Simulation summary

When a wurtzite AlN(0001) capacitor with short-circuited W(111) electrodes (8 cation planes thick, bcc W strained to fit the film, abrupt single-domain model, planes counted from the interface that the polarization points away from) is calculated with r2SCAN+rVV10 (remark: not checked against measurements), the polar cation–anion offset (out of plane, cation plane no. 1) is 0.58 angstrom, the polar cation–anion offset (out of plane, cation plane no. 2) is 0.58 angstrom, the polar cation–anion offset (out of plane, cation plane no. 3) is 0.58 angstrom, the polar cation–anion offset (out of plane, cation plane no. 4) is 0.58 angstrom, the polar cation–anion offset (out of plane, cation plane no. 5) is 0.58 angstrom and the polar cation–anion offset (out of plane, cation plane no. 6) is 0.58 angstrom.
When a shorted capacitor of polar (Pca21) ZrO2 (111) between Cu(111) electrodes (6 cation planes thick, fcc Cu strained to fit the film, abrupt single-domain model, polarization counted from cubic fluorite, planes counted from the interface that the polarization points away from) is calculated with r2SCAN+rVV10 (remark: not checked against measurements; the electrode is strained by up to 5.3%), the polar cation–anion offset (out of plane, cation plane no. 1) is 0.14 angstrom, the polar cation–anion offset (out of plane, cation plane no. 2) is 0.16 angstrom, the polar cation–anion offset (out of plane, cation plane no. 3) is 0.16 angstrom, the polar cation–anion offset (out of plane, cation plane no. 4) is 0.16 angstrom, the polar cation–anion offset (out of plane, cation plane no. 5) is 0.16 angstrom and the polar cation–anion offset (out of plane, cation plane no. 6) is 0.20 angstrom.
We ran r2SCAN+rVV10 on a shorted capacitor of tetragonal (P4mm) PbTiO3 (001) between Pt(001) electrodes (17 cation planes thick, ending in TiO2, fcc Pt strained to fit the film, abrupt single-domain model, with Zr in place of all the outermost cations at its top interface, polarized away from the top interface, planes counted from the interface that the polarization points away from) (remark: not checked against measurements) and found that its polar cation–anion offset (out of plane, cation plane no. 1) is 0.58 angstrom, its polar cation–anion offset (out of plane, cation plane no. 2) is 0.49 angstrom, its polar cation–anion offset (out of plane, cation plane no. 3) is 0.33 angstrom, its polar cation–anion offset (out of plane, cation plane no. 4) is 0.49 angstrom, its polar cation–anion offset (out of plane, cation plane no. 5) is 0.34 angstrom and its polar cation–anion offset (out of plane, cation plane no. 6) is 0.48 angstrom.
We ran r2SCAN+rVV10 on a short-circuited SrMoO3/PbZr0.5Ti0.5O3/SrMoO3 (001) capacitor with a tetragonal P4mm film and SrO-terminated electrodes (17 cation planes thick, ending in (Zr,Ti)O2, ordered alloy, cubic perovskite SrMoO3 strained to fit the film, abrupt single-domain model, planes counted from the interface that the polarization points away from) (remark: not checked against measurements) and found that its polar cation–anion offset (out of plane, cation plane no. 1) is 0.33 angstrom, its polar cation–anion offset (out of plane, cation plane no. 2) is 0.38 angstrom, its polar cation–anion offset (out of plane, cation plane no. 3) is 0.29 angstrom, its polar cation–anion offset (out of plane, cation plane no. 4) is 0.38 angstrom, its polar cation–anion offset (out of plane, cation plane no. 5) is 0.29 angstrom and its polar cation–anion offset (out of plane, cation plane no. 6) is 0.38 angstrom.
When a shorted capacitor of tetragonal (P4mm) PbTiO3 (001) between Co-ended CoAl(001) electrodes (17 cation planes thick, ending in TiO2, CsCl-type CoAl strained to fit the film, abrupt single-domain model, planes counted from the interface that the polarization points away from) is calculated with r2SCAN+rVV10 (remark: not checked against measurements), the polar cation–anion offset (out of plane, cation plane no. 1) is 0.28 angstrom, the polar cation–anion offset (out of plane, cation plane no. 2) is 0.33 angstrom, the polar cation–anion offset (out of plane, cation plane no. 3) is 0.28 angstrom, the polar cation–anion offset (out of plane, cation plane no. 4) is 0.35 angstrom, the polar cation–anion offset (out of plane, cation plane no. 5) is 0.27 angstrom and the polar cation–anion offset (out of plane, cation plane no. 6) is 0.35 angstrom.
When a shorted capacitor of wurtzite Al0.67Sc0.33N (0001) on Ti-ended TiN(111) and under Ru(0001) (8 cation planes thick, ordered alloy with zigzag chains of the rarer cation, rock-salt TiN and hcp Ru strained to fit the film, abrupt single-domain model, polarized toward the top interface, planes counted from the interface that the polarization points away from) is calculated with r2SCAN+rVV10 (remark: not checked against measurements; the bottom electrode is strained by up to 5.6%), the polar cation–anion offset (out of plane, cation plane no. 1) is 0.63 angstrom, the polar cation–anion offset (out of plane, cation plane no. 2) is 0.52 angstrom, the polar cation–anion offset (out of plane, cation plane no. 3) is 0.53 angstrom, the polar cation–anion offset (out of plane, cation plane no. 4) is 0.54 angstrom, the polar cation–anion offset (out of plane, cation plane no. 5) is 0.53 angstrom and the polar cation–anion offset (out of plane, cation plane no. 6) is 0.53 angstrom.
When a wurtzite-phase Al0.67Sc0.33N (0001) layer between two grounded Ti (0001) contacts (8 cation planes thick, ordered alloy with zigzag chains of the rarer cation, hcp Ti strained to fit the film, single domain, planes counted from the interface that the polarization points away from) is calculated with r2SCAN+rVV10 (remark: not checked against measurements; an electrode reconstructed; an interface reacted), the polar cation–anion offset (out of plane, cation plane no. 1) is 2.44 angstrom, the polar cation–anion offset (out of plane, cation plane no. 2) is 0.50 angstrom, the polar cation–anion offset (out of plane, cation plane no. 3) is 0.52 angstrom, the polar cation–anion offset (out of plane, cation plane no. 4) is 0.51 angstrom, the polar cation–anion offset (out of plane, cation plane no. 5) is 0.50 angstrom and the polar cation–anion offset (out of plane, cation plane no. 6) is 0.50 angstrom.